Calculations on the point defect Zn$_{Co}$ (site 3 of 3) in orthorhombic Fe$_6$Co$_5$Ni (Pmmm) (20% Zn-doped) with DFT-PBE yield a density of states N(E) averaged over approximately E$_F$ ± 0.4 eV of 0.920 states/eV per atom, a spin polarisation of the electronic states near the Fermi level of -64.05 %, a total spin moment per cell of 23.89 μ_B and a maximum local spin moment of 2.784 μ_B.
Calculations on hexagonal tungsten carbide (P-6m2) (-3% biaxial strain in the (0001) plane) with LAK yield a density of states N(E) averaged over approximately E$_F$ ± 0.4 eV of 0.109 states/eV per atom.
With DFT (LDA), we obtain for the point defect Sb$_{Nb}$ in rhombohedral Nb$_2$CN (R-3m) (substituted fraction x = 1/14) a density of states N(E) averaged over approximately E$_F$ ± 0.4 eV of 0.341 states/eV per atom.
With DFT-r2SCAN, we obtain for W3NbC3 (Cm) a density of states N(E) averaged over approximately E$_F$ ± 0.4 eV of 0.349 states/eV per atom.
Calculations on the point defect N$_{O}$ (site 1 of 3) in tetragonal CuSn$_5$O$_6$ (P4mm) (16.7% N-doped) with rev-vdW-DF2 yield a density of states N(E) averaged over approximately E$_F$ ± 0.4 eV of 0.198 states/eV per atom.
Calculations on Ge substituting for C in Sr2Sc2CAs2 (P-6m2) (1 in 4) with DFT-PBEsol yield a density of states N(E) averaged over approximately E$_F$ ± 0.4 eV of 0.444 states/eV per atom.
Calculations on orthorhombic HfZrN$_2$ (Pmma) with DFT-PBE yield a density of states N(E) averaged over approximately E$_F$ ± 0.4 eV of 0.246 states/eV per atom.
Calculations on the point defect Bi$_{Sn}$ in rhombohedral Si$_2$GeSn (R3m) (substituted fraction x = 1/7) with DFT-PBE (remark: doubtful) yield a density of states N(E) averaged over approximately E$_F$ ± 0.4 eV of 0.180 states/eV per atom.
With DFT-PBEsol, we obtain for a neutral Co interstitial in Ba2CoWO6 (Fm-3m) (30-atom cell) (remark: doubtful) a density of states N(E) averaged over approximately E$_F$ ± 0.4 eV of 0.306 states/eV per atom and a spin polarisation of the electronic states near the Fermi level of -86.65 %.
With DFT-PBE, we obtain for Zr3CN2 (Immm) a density of states N(E) averaged over approximately E$_F$ ± 0.4 eV of 0.284 states/eV per atom, an unscreened plasma energy averaged over polarisation directions of 6.680 eV, a direction-averaged resistivity scaling figure of merit (ρ$_{0λ}$) of 9.555 10⁻¹⁶ Ω m² and a ΔH$_{mix}$ relative to ZrN (Fm-3m) and ZrC (Fm-3m) of -42.29 meV per atom.
Calculations on the point defect Zr$_{Hf}$ in C49 hafnium disilicide (25% Zr-doped) with DFT-PBE yield a density of states N(E) averaged over approximately E$_F$ ± 0.4 eV of 0.244 states/eV per atom.
Calculations on hexagonal Pt$_6$GeGaSi (P-6) with DFT-r2SCAN yield a density of states N(E) averaged over approximately E$_F$ ± 0.4 eV of 0.344 states/eV per atom.